Computed values

the reaction acac* + N2H4* → Hacac* + NH2NH* on Ru(10-11), Hacac: acetylacetone (enol), acac: acetylacetonate
functional: harmonic transition-state theory on RPBE//rev-vdW-DF2
remark: the barrier may be too low, as DFT didn't follow the whole path
log10 of the forward rate constant in s⁻¹ (200 °C, per site at unit coverages): 3.8
log10 of the forward rate constant in s⁻¹ (300 °C, per site at unit coverages): 5.4
log10 of the forward rate constant in s⁻¹ (400 °C, per site at unit coverages): 6.5
log10 of the backward rate constant in s⁻¹ (300 °C, per site at unit coverages): 5.6

dissociation of adsorbed NH2N into adsorbed NHN and H on Mo(111)
functional: harmonic transition-state theory on r2SCAN+rVV10//rev-vdW-DF2
remark: the same calculation in rev-vdW-DF2 missed its lab check on barriers
log10 of the forward rate constant in s⁻¹ (200 °C): 6.0
log10 of the forward rate constant in s⁻¹ (300 °C): 7.3
log10 of the forward rate constant in s⁻¹ (400 °C): 8.2
log10 of the backward rate constant in s⁻¹ (300 °C, per site at unit coverages): 1.6